When Nb2GaSi (P63/mmc) is calculated with MS-PBEl (remark: doubtful: it includes the strain energy of another functional's geometry), the energy of formation is -0.2 eV/atom.